La2RuCuSb4 (space group P-4m2, no. 115), +1% isotropic strain within the (100) plane by DFT-PBE => lattice constant c 10.34 Å, mass density 7.494 g/cm^3, average nearest-neighbor distance 2.951 Å, min. Sb–1NN distance 2.646 Å, maximum first-shell bond length around antimony 3.436 Å, out-of-plane strain ε⊥ for the (100) orientation -0.984 %
Cu3NbSe3S (space group R3m, no. 160), +1% isotropic strain within the (11-20) plane by DFT-r2SCAN => lattice constant c 9.980 Å, mass density 5.106 g/cm^3, average nearest-neighbor distance 2.367 Å, min. Cu–1NN distance 2.322 Å, maximum first-shell bond length around copper 2.487 Å, out-of-plane strain ε⊥ for the (11-20) orientation -0.615 %
InGa2AlO6 (space group R3, no. 146), uniaxial [1-100] strain of -1.5% by DFT (LDA) => lattice constant c 13.56 Å, mass density 6.370 g/cm^3, average nearest-neighbor distance 1.914 Å, min. Ga–1NN distance 1.898 Å, maximum first-shell bond length around gallium 2.112 Å
Pt5SSe6Te3 (space group P3m1, no. 156) by r²SCAN+D3(BJ) (remark: doubtful) => lattice constant c 26.10 Å
Pt2GeSi (space group P4/mmm), at 2 GPa by DFT-PBE (remark: doubtful) => lattice constant c 6.940 Å, maximum first-shell bond length around platinum 2.999 Å
Au2AgIn (space group P-6m2, no. 187), under an applied pressure of 0.5 GPa by DFT (LDA) (remark: doubtful) => lattice constant c 16.12 Å
Y3NiAlS7 (space group P63, no. 173) by DFT-PBE (remark: not the ground state; doubtful) => lattice constant c 6.120 Å, min. Ni–1NN distance 2.429 Å, maximum first-shell bond length around nickel 2.454 Å
InGaAs2 (space group P3m1, no. 156), -3% isotropic strain within the (10-10) plane by DFT-PBE => lattice constant c 6.738 Å, mass density 5.414 g/cm^3, average nearest-neighbor distance 2.501 Å, min. In–1NN distance 2.594 Å, maximum first-shell bond length around indium 2.626 Å, out-of-plane strain ε⊥ for the (10-10) orientation 2.148 %
Sr2ZrRuO6 (space group I4/m, no. 87), uniaxial [100] strain of +1.5% by DFT-PBE => lattice constant c 8.145 Å, mass density 5.768 g/cm^3, average nearest-neighbor distance 2.137 Å, min. Zr–1NN distance 2.076 Å, maximum first-shell bond length around zirconium 2.095 Å, average Poisson strain -0.421 %
MgZnGe2O6 (space group R3, no. 146), uniaxial [11-20] strain of +2.4% by DFT-PBEsol => lattice constant c 13.77 Å, mass density 5.513 g/cm^3, average nearest-neighbor distance 1.907 Å, min. Zn–1NN distance 1.987 Å, maximum first-shell bond length around zinc 2.008 Å, average Poisson strain -0.656 %
Na5Cl4Br (space group R-3m), -1.2% biaxial strain in the (11-20) plane by DFT-PBEsol => lattice constant c 48.58 Å, mass density 2.483 g/cm^3, average nearest-neighbor distance 2.794 Å, min. Br–1NN distance 2.892 Å, maximum first-shell bond length around bromine 2.915 Å, out-of-plane strain ε⊥ for the (11-20) orientation 0.901 %
NbMn (space group Cmmm, no. 65) by DFT-PBEsol (remark: doubtful) => lattice constant c 4.043 Å
MgZnO2 (space group R-3m, no. 166), uniaxial [11-20] strain of -1% by DFT-PBEsol => lattice constant c 29.41 Å, mass density 5.317 g/cm^3, average nearest-neighbor distance 2.104 Å, min. Zn–1NN distance 2.124 Å, maximum first-shell bond length around zinc 2.154 Å, average Poisson strain 0.265 %
CsAgF3 (space group I4/mcm, no. 140), -3.6% isotropic strain within the (100) plane by DFT-r2SCAN => lattice constant c 8.415 Å, mass density 5.837 g/cm^3, average nearest-neighbor distance 2.293 Å, min. Ag–1NN distance 2.104 Å, maximum first-shell bond length around silver 2.104 Å, out-of-plane strain ε⊥ for the (100) orientation 4.369 %; vs expt.: unstrained CsAgF3 (tetragonal distorted perovskite, I4/mcm): a = 6.489, c = 8.52 Å
SnMoS2Se2 (space group P3m1, no. 156), -1.6% isotropic strain within the (0001) plane by PBE+D3(BJ) (remark: doubtful: the k-mesh, or the interpolation on it, may be too coarse) => lattice constant c 12.48 Å, mass density 5.881 g/cm^3, average nearest-neighbor distance 2.547 Å, min. Sn–1NN distance 2.551 Å, maximum first-shell bond length around tin 2.733 Å, out-of-plane strain ε⊥ for the (0001) orientation 2.215 %
PbSi5C5Sn (space group P3m1, no. 156), +1.6% isotropic strain within the (0001) plane by rev-vdW-DF2 (remark: doubtful) => lattice constant c 19.40 Å